{"compound": "Y3PtAu2", "space_group": "P4/mmm", "method": "r²SCAN", "λ_dip (reflectance) [nm]": 390, "reflectance at the dip minimum [%]": 28}
{"compound": "Hf2ZrPt9", "space_group": "P4/mmm", "method": "r²SCAN", "λ_dip (reflectance) [nm]": 530, "reflectance at the dip minimum [%]": 53}
{"compound": "InPt3Ca2Si4", "space_group": "P-4m2", "method": "r²SCAN", "λ_dip (reflectance) [nm]": 470, "reflectance at the dip minimum [%]": 35}
{"compound": "MoTi2Si2", "space_group": "P4/mbm", "method": "r²SCAN", "λ_dip (reflectance) [nm]": 660, "reflectance at the dip minimum [%]": 50}
{"compound": "Cs2AgInAt6", "space_group": "Fm-3m", "method": "r²SCAN+rVV10", "λ_dip (reflectance) [nm]": 540, "reflectance at the dip minimum [%]": 14}
{"compound": "SnYSe", "space_group": "I4/mmm", "method": "r²SCAN+rVV10", "λ_dip (reflectance) [nm]": 560, "reflectance at the dip minimum [%]": 33}
{"compound": "MgSi", "space_group": "Cmcm", "method": "r²SCAN", "λ_dip (reflectance) [nm]": 710, "reflectance at the dip minimum [%]": 40}
{"compound": "Ir2Y6Te3Se", "space_group": "C2/m", "method": "r²SCAN+rVV10", "λ_dip (reflectance) [nm]": 650, "reflectance at the dip minimum [%]": 28}